Calculated properties

formula & space group & functional & avg. Bader charge (K) [e] & avg. Bader charge (Sb) [e] & avg. Bader charge (Br) [e] \\
\hline
K$_3$SbBr$_6$ & P2$_1$/c, no. 14 & r2SCAN+rVV10 & 0.85 & 1.46 & -0.67 \\